Computed values

Calculations on Y$_6$PdSi$_2$ (P$\bar{6}$2m) with r2SCAN yield a unscreened plasma energy of free electrons of 1.82 eV, a least unscreened plasma energy over polarisations of 1.23 eV, a lowest plasmon of 13.52 eV, a sunlight absorbed by an opaque piece of 50 %, a daylight through a 10 nm film of 34 % and a width of hyperbolic range of 0.00 eV.

Calculations on ordered W$_{0.25}$Mo$_{0.75}$SeS (P$\bar{6}$m2) with r2SCAN+rVV10 yield a gap slope with pressure of -18.3 meV/GPa, a theoretical gap slope with log volume of 0.73 eV, a theoretical least direct gap slope with log volume of -2.06 eV and a hydrostatic bulk modulus of 40.1 GPa.

With r2SCAN, we obtain for PaSc2Os3 (P-3m1) a mean interband ε2 from 800 to 2500 nm of 23.

Calculations on ordered Hf$_{0.5}$Zr$_{0.5}$Pt (Amm2) with r2SCAN yield a formation energy of -1.21 eV/atom.

With r2SCAN, we obtain for LaAgSi (P6$_3$mc) a mean Bader charge (La) of 1.60 e, a mean Bader charge (Ag) of -0.65 e and a mean Bader charge (Si) of -0.95 e.

Calculations on Ca$_6$MgIn$_5$ (Cmmm) with r2SCAN yield a reflectance (450 nm) of 61 %, a reflectance (550 nm) of 56 %, a reflectance (633 nm) of 56 % and a reflectance (650 nm) of 57 %.

With r2SCAN+rVV10, we obtain for Mn2TaSe6 (C2/m) a theoretical band gap of 0.00 eV.

With HSE06, we obtain for Mn$_3$FeCl$_8$ (C2/m) a theoretical band gap of 3.63 eV.

Calculations on TlPH2Se2 (C2/m) with r2SCAN+rVV10 yield an energy above hull of 14 meV/atom, a cohesive energy of 2.86 eV/atom, a density of 5.14 g/cm³ and a formation energy with spin-orbit coupling of -0.171 eV/atom.

Calculations on MnHfBr$_6$ (P$\bar{3}$1c) with r2SCAN+U+rVV10 yield a distance to the next valence band of its spin of 0.00 eV.

With r2SCAN, we obtain for Nb2Co3Pt4 (C2/m) a magnetisation of 0.49 T and a spin polarisation at Fermi level of -22 %.

With r2SCAN, we obtain for SrNi$_3$Sn$_2$ (C2/m) a volume of 19.9 Å³/atom.